PBE0-D3(BJ)//ωB97X-D3(BJ) predicts that the gas-phase reaction between TiBr4 and SiHCl yielding the insertion product Ti(SiHBrCl)Br3 (remark: the same calculation in ωB97M-V missed its lab check on transition metals' reaction enthalpies) has a reaction enthalpy at 298 K of -137.5 kJ/mol.
HSE06 ΔSCF on r2SCAN geometries predicts that the Be_i defect in GaN (charge +2, atom: Be with 3 N at 1.68 Å and 6 Ga at 2.26 to 2.60 Å, part of the defect) (remark: such values missed their lab check, which had only other elements) has a core-level Be 1s binding-energy shift (relative to Be on Ga's site at charge -1) of 2.86 eV.
DFT (r2SCAN) gives an Al vacancy near the interface of Al0.5Ga0.5N strained in-plane to the GaN(0001) lattice (1.6 Å into the Al0.5Ga0.5N from interface 1, the Ga face, (0001), of GaN against Al0.5Ga0.5N, at a site bonded to 4 N) (remark: one site in one model; the same calculation in HSE06 missed its lab check) an effective correlation energy U (charge -1) of 0.41 eV and an effective correlation energy U (charge -2) of 0.34 eV.
rev-vdW-DF2 gives an ordered monolayer of the sulfonic acid C6H6O3S (R-SO3H → RSO3* + H*, R = phenyl, H* on a surface anion) on clean hexagonal La2O3(0001) (2.99 molecules per nm², 2 per cell) (remark: this kind of calculation missed its lab check; such tilts were far too large; includes a rearrangement of the surface) a mean tilt of the tails from the surface normal of 2 degrees.
optB88-vdW//rev-vdW-DF2 predicts that TaCl5 adsorbed on Al-terminated Al3Ta(110) precovered with 4.3 I per nm² (1.4 nm² cell) (remark: the same calculation in rev-vdW-DF2 missed its lab check on clean surfaces) has an adsorption energy (negative if bound) of -0.91 eV.
rev-vdW-DF2 predicts that the band of the bend of OH bonded to Hf and Ru (mixed with the antisymmetric Ru-C stretch of CH bonded to two C and Ru; the lower in wavenumber of 2 such; one mode per cell) at the reacting site after the step O-H* + Ru(EtCp)(dmpd) → O-Ru(EtCp)* + Hdmpd (dmpd = 2,4-dimethylpentadienyl) on hydroxylated monoclinic HfO2(-111), with 2.3 terminal OH and 2.3 bridging OH per nm² (1.3 nm² cell) (remark: such values missed their lab check in r2SCAN+rVV10; the product may have lower forms) has a harmonic wavenumber of 380 cm-1.
optB88-vdW//rev-vdW-DF2 gives adsorbed RhF6 on Rh(111) with preadsorbed Al at 11.9 atoms/nm² (1.01 nm² cell) (remark: the same calculation in rev-vdW-DF2 missed its lab check on clean surfaces; it may split as it lands; the search may have missed a lower arrangement of the layer) an adsorption energy (negative if bound) of -9.01 eV and a change in adsorption energy from the clean surface (positive if weaker) of -4.71 eV.
LAK ΔSCF on r2SCAN geometries gives an O atom (neighbours Zn at 1.95 Å (which has 4 O), Zn at 1.96 Å (4 O), In at 2.09 Å (5 O), Zn at 2.14 Å (4 O)) in amorphous In-Zn-O with In:Zn = 1:2 (defect-free, quenched sample 7) (remark: not checked against measurements; a learned potential made the glass) a core-level O 1s binding-energy shift (relative to its element's mean in the defect-free film) of 0.26 eV.
r2SCAN+rVV10//rev-vdW-DF2 predicts that the reaction Al(CH3)2Cl* → Al(CH3)Cl* + CH3* on Al-terminated θ-CuAl2(001) precovered with 2.2 dmap per nm² (1.83 nm² cell, dmap: 1-dimethylamino-2-propoxide) (remark: the same calculation in rev-vdW-DF2 missed its lab check on clean surfaces' barriers; the surface itself rearranges; the layer rearranges into a higher form than its reference, and a lower one may exist; getting through the layer probably has a higher barrier; it binds differently on the clean surface; the clean surface's cell may differ in width) has an energy of the transition state less that on the clean surface, both relative to the gas of 0.64 eV.
r2SCAN-D4//ωB97X-D3(BJ) gives the gas-phase abstraction RuH2(PF3)4 + NH2 → RuH(PF3)4 + NH3 (remark: the same calculation in ωB97M-V missed its lab check on transition metals' reaction enthalpies) a reaction enthalpy at 298 K of -117.1 kJ/mol.
HSE06 on r2SCAN geometries gives an O atom (bonded to 1 Ga and 3 Zn; 3.51 Å from the defect) at interstitial H (charge -1; as H on metal; nearest metals Zn at 1.5 Å, Zn at 1.8 Å, Zn at 1.9 Å, Zn at 2.9 Å and Zn at 3.4 Å) in amorphous In-Ga-Zn oxide (In:Ga:Zn = 2:1:3) (remark: such values missed their lab check; a learned potential made the glass; usually not the lowest form at this charge; includes a lasting rearrangement of the glass) a quadrupole coupling C_Q of ¹⁷O of -2.72 MHz.
transition-state theory on HSE06-D3(BJ)//r2SCAN+rVV10 gives the reaction GaMe3 → GaMe2* + Me* (dissociative adsorption) on fully dehydroxylated α-quartz SiO2(0001) surface terminated by siloxane bridges (1.44 nm² cell) (remark: r2SCAN+rVV10 missed its lab check on barriers; may be largely strain) a log10 of the rate of crossing the barrier in s⁻¹ (from the gas at 1 Torr, per free site, 100 °C) of -36.5, a log10 of the rate of crossing the barrier in s⁻¹ (from the gas at 1 Torr, per free site, 200 °C) of -29.1, a log10 of the rate of crossing the barrier in s⁻¹ (from the gas at 1 Torr, per free site, 300 °C) of -24.3, a log10 of the rate of crossing the barrier in s⁻¹ (from the gas at 1 Torr, per free site, 400 °C) of -20.8, a log10 of the rate constant of crossing the barrier in s⁻¹ (from the adsorbed state, 100 °C) of -30.5 and a log10 of the rate constant of crossing the barrier in s⁻¹ (from the adsorbed state, 200 °C) of -21.8.
PBEsol ΔSCF on r2SCAN geometries predicts that an Al atom (bonded to 4 O at 1.76 to 2.04 Å and 1 N at 1.85 Å; bonded to the added N; 2.6 Å into the amorphous Al2O3 from the electrode's outer plane) at N on O's site (1.0 Å outside the electrode's outer plane) in a stack of Mo(110)–amorphous Al2O3–Mo(110) junction with O added at an areal density of 6.2 nm⁻² (remark: atoms' shifts narrowly missed their lab check; one small model of the interface; the stack has a lower, rebuilt form; includes a wider rearrangement of the stack; atoms move off their sites; the shift's zero is unsure by a few tenths of an eV; the frozen core made Al's shifts 12% off in test molecules) has a core-level Al 2p binding-energy shift (relative to the mean line 3 to 5.5 Å from the metal in the amorphous Al2O3 without the defect) of -1.14 eV, an initial-state part of the Al 2p shift (relative to the mean line 3 to 5.5 Å from the metal in the amorphous Al2O3 without the defect) of -0.69 eV and a final-state (screening) part of the Al 2p shift (relative to the mean line 3 to 5.5 Å from the metal in the amorphous Al2O3 without the defect) of -0.45 eV.
DFT (r2SCAN) gives an O atom (bonded to 1 In, 1 Ga and 1 Zn; 3.07 Å from the defect) at an O vacancy with one H 2.6 Å away (charge -1; as H on metal; the missing O was bonded to 2 In and 2 Zn; the metals nearest to the vacant site are In at 1.6 Å, In at 2.0 Å, Zn at 2.2 Å, Zn at 2.3 Å and Ga at 3.4 Å) in underdense amorphous InGaZnO4 of density 5.24 g/cm³ (remark: not checked against measurements; a learned potential made the glass; metals trap two of the electrons, and in HSE06 such forms are almost never as stable as charge +1; without the cell's charged background, about 0.2 eV higher per unit of positive charge; with the core hole its sign may differ) an initial-state O 1s binding-energy shift (relative to its element's mean in the defect-free film) of -0.55 eV and an initial-state O 1s binding-energy shift (relative to the same atom without the defect) of -0.04 eV.
hybrid DFT (HSE06) predicts that P on C's site next to vanadium (V, which isn't a vacancy) on Si's site in 4H-SiC (P63mc) (in its lowest form at each charge) (remark: not checked against measurements) has a change in formation energy at a hydrostatic volume change of -1.5% (charge 0) of 330 meV, a change in formation energy at a hydrostatic volume change of +1.5% (charge 0) of -323 meV, a change in formation energy at -2% biaxial strain in the (001) plane (charge 0) of 1011 meV, a change in formation energy at +2% biaxial strain in the (001) plane (charge 0) of -977 meV, a change in formation energy at -1% strain under uniaxial stress along [100] in the most favourable orientation (charge 0) of 193 meV and a change in formation energy at +1% strain under uniaxial stress along [100] in the most favourable orientation (charge 0) of -200 meV.
RPBE//r2SCAN+rVV10 gives the reaction Y* + 3 HCl(g) + 2 pyridine(g) → Y vacancy holding 3 H + YCl3(py)2(g) (py = pyridine) at a top Y atom (originally bonded to 5 O) on Y2O3 (bixbyite), (111) surface, no adsorbates (1.94 nm² cell) (remark: not checked against measurements) an overall reaction energy per atom removed of -2.68 eV.